## an O vacancy near the interface of SiO2 on GaN(1-100), 0.7 Å into the amorphous SiO2 from interface 2, at a site bonded to 1 Ga + 1 Si
DFT-r2SCAN results
remark: one site in one model; not converged with the cell's size; the same calculation in HSE06 missed its lab check
thermodynamic charge transition level ε(+2/0) referenced to the GaN valence band maximum: 0.92 eV